| Compound | Space group | System | Theory | Greatest distance moved by any host atom [Å] |
|---|---|---|---|---|
| Hf2ZrC2N | P3m1 | neutral C interstitial, under +2.4% of biaxial strain in the (0001) plane, 24-atom cell | GGA-PBE | 0.609 |
| ordered GaTe0.5Se0.5 | P63mc, #186 | neutral Cu interstitial defect, 72 atoms/cell | r2SCAN+D3(BJ) | 0.128 |
| NbWMoSi6 | Fmm2 | neutral B interstitial, 27-atom cell | r²SCAN | 0.253 |
| Ga3AlN2As2 | Cmm2 | neutral As-on-Ga antisite (site 1 of 2), 32-atom cell | GGA-PBEsol | 0.319 |
| wurtzite CdTe | P63mc, #186 | neutral interstitial Te, 36 atoms/cell | r²SCAN | 1.522 |
| CoNiSi4 | P4/mmm, #123 | neutral C interstitial defect, 24 atoms/cell | GGA-PBEsol | 0.298 |
| 2H-AlP | - | neutral H interstitial defect, 36 atoms/cell | GGA-PBEsol | 0.562 |
| ZrSSe | C2/m, #12 | neutral interstitial Zr, 36 atoms/cell | r2SCAN+D3(BJ) | 0.128 |
| ordered Zr0.5Ti0.5N | R-3m, #166 | neutral O interstitial defect, 28 atoms/cell | GGA-PBE | 0.298 |
| ZrN | I4/mmm, #139 | neutral H interstitial defect, +3% biaxial strain in the (001) plane, 32-atom supercell | GGA-PBE | 0.155 |
| ordered W0.5Mo0.5 | Cmme, #67 | neutral H interstitial defect, 36 atoms/cell | GGA-PBEsol | 0.072 |
| K2Se3 | Cc, #9 | neutral interstitial Se, 30 atoms/cell | r²SCAN | 2.317 |
| RuAl2 | P4/mmm | neutral Ru interstitial, 24-atom cell | GGA-PBEsol | 0.047 |
| ordered Si0.25Ge0.75O2 | C2, #5 | neutral interstitial Ge, 24 atoms/cell | r²SCAN | 1.625 |
| GeSi5 | I-4m2, #119 | neutral interstitial Ge, 30 atoms/cell | GGA-PBE | 0.146 |
| SrSO3 | P21/m | neutral Li interstitial, 30-atom cell | GGA-PBEsol | 0.254 |